Computed values

Task: estimate the r²SCAN result for a (010)-oriented slab of Sc4FeGa (roughly 12 angstroms thick, using the ordered phase's crystallographic axes, outermost scandium atoms replaced by magnesium).
Answer: work function 3.6 eV

Q: What does HSE03 give for carbon-site nitrogen in hexagonal Hf2TlC (#194) (1 of 8 replaced)?
A: The density of states within about 0.4 eV of the Fermi level is 0.222 states/eV per atom.